hydroxylated monoclinic HfO2(-111), with 2.3 terminal OH and 2.3 bridging OH per nm², reaction O-H* + Hf(NMe2)4 → O-Hf(NMe2)3* + HNMe2 (first ligand exchange), 1.31 nm² cell by rev-vdW-DF2//r2SCAN+rVV10 (remark: r2SCAN+rVV10 missed its lab check on barriers) -> activation barrier (from the adsorbed state) 0.03 eV, transition-state energy (relative to the separated reactants) -2.37 eV, reverse barrier (from the adsorbed products) 0.34 eV
Si0.5Ge0.5(100) 2×1 with a single H bonded to each dimer atom, etch step (*Ge)Ge(OH)3 + H2O(g) + H2O(g) → *GeH + Ge(OH)4(g) + H2O(g) (H2O breaking the last Ge-Ge back bond, with a second H2O as the proton's relay; once the site has reacted with 2 H2O), A = 1.22 nm² per surface cell by HSE06-D3(BJ)//r2SCAN+rVV10 (remark: r2SCAN+rVV10 missed its lab check on barriers; a higher saddle may lie on the way; a lower path may exist; one random arrangement of the alloy) -> activation barrier (from the adsorbed state) 1.77 eV, transition-state energy (relative to the separated reactants) 0.80 eV, reverse barrier (from the adsorbed products) 1.34 eV
2×1-reconstructed Si(100) with each dimer atom terminated by one H, reaction Si-H* + SiH3(NiPr2) → Si-SiH3* + HNiPr2 (ligand exchange on a hydrogen-ended surface), lateral cell area of 1.18 nm² by rev-vdW-DF2//r2SCAN+rVV10 (remark: not checked against measurements) -> activation barrier (from the adsorbed state) 0.95 eV, transition-state energy (relative to the separated reactants) 0.50 eV, reverse barrier (from the adsorbed products) 0.83 eV, overall barrier (largest rise from any state to a later one, desorption included) 0.95 eV
bare alpha-Al2O3(0001), ligand transfer O* + Hacac → O-H* + acac*, which hands acac to a top Al atom (originally bonded to 3 O), A = 1.37 nm² per surface cell by r2SCAN+rVV10 (remark: not checked against measurements; no saddle was found; the barrier from the intact adsorbed state is unknown) -> activation barrier (from the start of the path) 0.00 eV
bare tungsten(110), reaction iPrOH → OiPr* + H* (by O-H scission; iPrOH = isopropanol), slab cell with a surface area of 1.13 nm² by r2SCAN+rVV10 (remark: this method missed its lab check on barriers) -> activation barrier (from the adsorbed state) 0.28 eV, transition-state energy (relative to the separated reactants) -0.94 eV
hydroxylated monoclinic ZrO2(001), with 7.5 bridging OH per nm², reaction O-HfCl3* + H2O → O-HfCl2(OH)* + HCl (co-reactant's ligand exchange; following O-H* + HfCl4 → O-HfCl3* + HCl; the grafted Hf is bonded to two O and one OH of the surface), 1.07 nm² cell by RPBE//r2SCAN+rVV10 (remark: r2SCAN+rVV10 missed its lab check on barriers; a higher saddle may lie on the way; a lower path may exist; other bonds change too; the barrier may be largely the molecule's release from another site) -> activation barrier (from the adsorbed state) 1.31 eV, transition-state energy (relative to the separated reactants) 0.82 eV, reverse barrier (from an intermediate) 1.21 eV, overall barrier (largest rise from any state to a later one, desorption included) 1.31 eV
otherwise H-terminated 4H-SiC(0001) with bilayer steps, reaction Cl* + H* → HCl(g) (recombinative desorption) at an atom of a step's edge and the lower terrace's nearest (C-Cl and Si-H), lateral cell area of 2.62 nm² by r2SCAN+rVV10 (remark: this method missed its lab check on barriers) -> activation barrier 2.39 eV, reverse barrier (from an intermediate) 0.27 eV, overall barrier (largest rise from any state to a later one, desorption included) 2.45 eV
adsorbate-free AlAs(110), reaction N (adatom) + As (top layer) → N (top layer) + As (adatom) (an adatom's exchange into the top layer), lateral cell area of 1.36 nm² by HSE06-D3(BJ)//r2SCAN+rVV10 (remark: not checked against measurements; a lower path may exist) -> activation barrier 0.26 eV, reverse barrier 1.33 eV
O-precovered Mo(110) (θ = 0.5 ML, threefold hollows, 2×1 structure), reaction Ru(dmbd)(CO)3 → Ru(dmbd)(CO)2* + CO* (Ru(dmbd)(CO)3 = tricarbonyl(2,3-dimethylbutadiene)ruthenium), slab cell with a surface area of 1.12 nm² by optB88-vdW//r2SCAN+rVV10 (remark: r2SCAN+rVV10 missed its lab check on barriers; includes a rearrangement of the surface) -> activation barrier (from the adsorbed state) 0.22 eV
amorphous WO3 with 4.1 OH per nm² (a model of tungsten's native oxide), reaction Ru(dmbd)(CO)3 → C9H9O3Ru* + H* (by C-H scission; Ru(dmbd)(CO)3 = tricarbonyl(2,3-dimethylbutadiene)ruthenium), 1.46 nm² cell by rev-vdW-DF2//r2SCAN+rVV10 (remark: r2SCAN+rVV10 missed its lab check on barriers; one patch of a glass that a learned potential made) -> activation barrier (from the adsorbed state) 1.99 eV, transition-state energy (relative to the separated reactants) 1.29 eV
hydroxylated α-quartz SiO2(0001) with 9.7 geminal silanols per nm², etch step (*O)2SiF(OH) + H2O(g) → (*O)SiF(OH)2 + *OH (H2O breaking the Si-O back bond), A = 1.44 nm² per surface cell by RPBE//r2SCAN+rVV10 (remark: r2SCAN+rVV10 missed its lab check on barriers; a higher saddle may lie on the way) -> activation barrier (from the adsorbed state) 1.84 eV, transition-state energy (relative to the separated reactants) 1.63 eV, reverse barrier 1.14 eV
unpassivated GaN(10-10) surface, etch step SF4(g) → F (on 1 Ga) + SF3 (on 1 Ga and 1 N) (SF4 breaking its S-F bond), 0.99 nm² slab model by r2SCAN+rVV10 (remark: not checked against measurements; no saddle was found) -> activation barrier (from the start of the path) 0.00 eV